Computed values

Compound  Symmetry  Method  Remark  ΔE_mix vs. I4/mmm BaZn₂Bi₂ and I4/mmm BaZn₂P₂ [meV per atom]
orthorhombic barium zinc bismuth phosphide (Ba₂Zn₄BiP₃)  C222  r²SCAN+SOC  doubtful: it includes the strain energy of another functional's geometry  24.54
orthorhombic barium zinc bismuth phosphide (BaZn₂BiP)  F222  rev-vdW-DF2  doubtful: it includes the strain energy of another functional's geometry  89.58